Q: What does r²SCAN give for Mg2In8Sn [C2/m, no. 12]?
A: The absorptive part of the interband relative permittivity at 0.5 eV is 185, the absorptive part of the interband relative permittivity at 0.75 eV is 114, the absorptive part of the interband relative permittivity at 1 eV is 72, the absorptive part of the interband relative permittivity at 1.25 eV is 52, the absorptive part of the interband relative permittivity at 1.5 eV is 36 and the absorptive part of the interband relative permittivity at 2 eV is 18.

Q: What does r²SCAN give for ScAu2Al2 [P4/nmm, no. 129]?
A: The 3d-projected local density of states at the Fermi level per eV per scandium atom is 1.06, the 5d-projected local density of states at the Fermi level per eV per gold atom is 0.095 and the 3p-projected local density of states at the Fermi level per eV per aluminum atom is 0.36.

Q: What does r2SCAN+rVV10 give for Cs3Ce3ThTe8 [R-3m, no. 166]?
A: The DOS effective mass md* of the conduction band is 14 mₑ, the effective density of states for electrons at T = 300 K is 1.3e+21 cm⁻³, the energy distance to the next-lowest conduction band with the same spin orientation is 0.00 eV, the energy of the opposite-spin conduction band minimum above the CBM is 0.10 eV, the hole DOS effective mass is 22 mₑ and the effective density of states at the valence band edge at 300 K is 2.6e+21 cm⁻³.

Q: What does r2SCAN+U give for SrZn2MnF8 [I-4, no. 82]?
A: The site-resolved magnetic moment (Mn) is 4.41 Bohr magnetons.

Q: What does r²SCAN give for BiZr4N2S [P-6m2]?
A: The minimum zirconium–nitrogen bond distance d_min is 2.30 Å, the minimum zirconium–sulfur bond distance d_min is 2.69 Å and the minimum bismuth–zirconium bond distance d_min is 3.05 Å.

Task: estimate the r2SCAN+U result for KAcCoO4 [P21/m, no. 11].
Answer: DOS effective mass md* of the conduction band 20 mₑ, effective density of states for electrons at T = 300 K 2.3e+21 cm⁻³, energy distance to the next-lowest conduction band with the same spin orientation 0.00 eV, mh 28 mₑ, hole DOS effective mass 16 mₑ and effective density of states at the valence band edge at 300 K 1.7e+21 cm⁻³

Q: What does r²SCAN give for La3Rh7Pd2 [R-3m, no. 166]?
A: The absorptive part of the interband relative permittivity at 0.5 eV is 92, the absorptive part of the interband relative permittivity at 0.75 eV is 72, the absorptive part of the interband relative permittivity at 1 eV is 45, the absorptive part of the interband relative permittivity at 1.25 eV is 41, the absorptive part of the interband relative permittivity at 1.5 eV is 38 and the absorptive part of the interband relative permittivity at 2 eV is 25.

Q: What does r2SCAN+rVV10 give for KCaI3 [Cmcm]?
A: The E_form is -1.80 eV atom⁻¹.

Task: estimate the r²SCAN result for ordered Ta0.375Nb0.625 [P4/mmm, no. 123].
Answer: 5d orbital population per Ta atom (occupied states) 3.9, barycentre of the filled part of the Ta 5d band referenced to the Fermi energy -1.65 eV, 4d orbital population per Nb atom (occupied states) 4.3 and barycentre of the filled part of the Nb 4d band referenced to the Fermi energy -1.67 eV

Q: What does r²SCAN give for GdY2N3 [P-3m1]?
A: The DOS effective mass md* of the conduction band is 0.32 mₑ, the effective density of states for electrons at T = 300 K is 4.5e+18 cm⁻³, the energy distance to the next-lowest conduction band with the same spin orientation is 3.25 eV, the energy of the opposite-spin conduction band minimum above the CBM is 0.28 eV, the mh is 0.47 mₑ and the hole DOS effective mass is 0.69 mₑ.

Q: What does r2SCAN+rVV10 give for Y6SnSb2 [P-62m, no. 189]?
A: The product of resistivity and electron mean free path along the least favourable axis is 58.0 ×10⁻¹⁶ Ω m² and the current spin polarisation P is 30 %.

Task: estimate the r2SCAN+U+rVV10 shifted to the HSE06 gap result for PbV(OH)2F3 [P-1].
Answer: real part of the refractive index at 589 nm with the electric field 28° off the a axis 1.75, refractive index at 589 nm at 38° to the c axis 1.80 and refractive index at 589 nm for light polarized at 30° to b 1.82

Q: What does r2SCAN shifted to the HSE06 gap give for Cs2NaAl3F12 [R-3m, no. 166]?
A: The refractive index in the long-wavelength limit is 1.42, the ion-clamped dielectric constant is 2.01, the real part of the complex refractive index at 589 nm is 1.42, the double refraction at long wavelengths is 0.003, the birefringence at 589 nm is 0.003 and the Abbe's number is 110.

Task: estimate the r²SCAN result for Ca2AgGa6 [C2/m, no. 12] (remark: metallic, and in good metals electrons carry most of the heat).
Answer: ratio of bulk to shear moduli (K/G) 2.19, compressional wave velocity 4.16 km s⁻¹, shear-wave speed cs 2.22 km s⁻¹, Debye velocity 2.48 km s⁻¹, θ_Debye 272 K and minimum lattice thermal conductivity κ_min 0.65 W/(m·K)

Q: What does r²SCAN give for YAu4Zn6 [P-6m2, no. 187]?
A: The unscreened Drude plasma energy is 5.69 eV, the minimum unscreened plasma energy over polarizations is 4.86 eV, the energy of the lowest plasmon mode is 12.07 eV, the Q_LSP (−ε′/ε″) at 633 nm is 0.91, the solar absorptance of an opaque sample is 25 % and the VLT (10 nm film) is 24 %.

Q: What does r2SCAN+rVV10 give for C3H9Cl3GaOP [Cc, no. 9]?
A: The average Bader charge of Ga is 1.76 e, the average Bader charge of H is 0.09 e, the average Bader charge of C is -0.80 e, the average Bader charge of P is 3.21 e, the average Bader charge of O is -1.50 e and the average Bader charge of Cl is -0.62 e.